DFT results

compound  case  functional  remark  energetically favored charge state with the Fermi level at the top of the valence band of amorphous In<sub>2</sub>O<sub>3</sub> [e]  stable charge state at the CBM of amorphous In<sub>2</sub>O<sub>3</sub> [e]
interstitial-type O defect near the boundary of non-crystalline HfO<sub>2</sub> on non-crystalline In<sub>2</sub>O<sub>3</sub>  layer: amorphous HfO<sub>2</sub>, distance from interface 2: 0.3 Å, bonded atoms: 1 Hf + 2 O (charge +2), 3 Hf (charge -2)  TASK  one site in one model; shallow levels aren't counted; includes a wider rearrangement of the stack; its depth differs with its charge  0.00  -2